DFT-r2SCAN predicts that YMgPd4Zn2 (R-3m) has a hyperbolic bandwidth of 0.00 eV and an average interband ε₂ between 800 and 2500 nm of 29.
DFT-r2SCAN predicts that LaPd5Ga2 (Immm) has a principal EFG component V_zz at the La site of -3.25 ×10²¹ V/m², a η_Q(La) of 0.93, an absolute value of eQV_zz/h at the lanthanum nucleus of 16.2 MHz, a highest zero-field quadrupole resonance frequency of the La nuclei of 3.14 MHz, a principal EFG component V_zz at the Ga site of 4.88 ×10²¹ V/m² and a η_Q(Ga) of 0.52.
DFT-r2SCAN gives tetragonal YAgIn₅ (P4/mmm) an unscreened plasma energy of the conduction electrons of 5.83 eV, a lowest of the three principal unscreened plasma energies of 4.90 eV, an energy of the lowest-lying plasmon of 11.66 eV, a LSPR quality factor −ε′/ε″ (λ = 633 nm) of 0.67, a solar absorptivity of the opaque material of 28 % and a VLT (10 nm film) of 19 %.
DFT-r2SCAN predicts that Mg2PdGa6 (C2/m) has a ⟨V_Bader⟩(Mg) of 7.1 Å^3, a ⟨V_Bader⟩(Pd) of 24.7 Å^3 and a ⟨V_Bader⟩(Ga) of 19.8 Å^3.
r2SCAN shifted to the HSE06 gap gives Bi2CuVO7 (P-1) a principal refractive index at 589 nm (8° from b) of 1.97, a principal index of refraction at λ = 589 nm with vibration direction 38° from c of 2.21 and a n (λ = 589 nm, E at 23° to a) of 2.50.
DFT-HSE06 predicts that hexagonal KAs₄O₆(N₃) (P6/mmm) has a calculated smallest valence-to-conduction band separation at the same k-point of 4.45 eV and a calculated band gap with SOC of 4.11 eV.
DFT-r2SCAN gives Ru-99 Moessbauer spectrometry of trigonal RbRuAsO₆ (P312) an isomer shift at Ru nuclei with respect to a metallic Ru absorber of 0.29 mm/s, an eQV_zz(Ru) of -3.15 mm/s, a principal EFG component V_zz at the Ru site of -40.6 ×10²¹ V/m² and a η_Q(Ru) of 0.00.
DFT-r2SCAN gives ScRuIn5 (P4/mmm) a mean Bader charge on scandium atoms of 1.40 e, a mean Bader charge on ruthenium atoms of -0.90 e and a mean Bader charge on indium atoms of -0.10 e.
DFT-r2SCAN gives Mg2ZnF6 (P-3m1) a principal EFG component V_zz at the Mg site of 0.97 ×10²¹ V/m², a η_Q(Mg) of 0.15, an absolute value of eQV_zz/h at the magnesium nucleus of 4.67 MHz and a highest zero-field quadrupole resonance frequency of the Mg nuclei of 1.39 MHz.
DFT-r2SCAN gives Ca6N3ICl2 (P-3m1) an absolute value of eQV_zz/h at the chlorine nucleus of 4.16 MHz and a highest zero-field quadrupole resonance frequency of the Cl nuclei of 2.08 MHz.
DFT-r2SCAN gives InTiSe2 (R3m) a volume per atom of 23.4 Å3/atom.
DFT-r2SCAN gives monoclinic LiMgCl₃ (C2/m) an E(VB) − E(VB−1) of 0.01 eV.